When one NO molecule in organosilicate glass (SiCOH) with one methyl group to each Si (modelled as Si22C22O33H66) (at one cell's lowest site, centred 2.16 Å from the nearest atom of the undisturbed glass, closest contact N to H 2.45 Å) is calculated with r2SCAN on r2SCAN+rVV10 geometries (remark: not checked against measurements; the glass is a bond-switching model; the search can miss sites where the gas takes an electron or reacts), the E(host + dissolved gas) − E(host) − E(free gas) is -0.04 eV.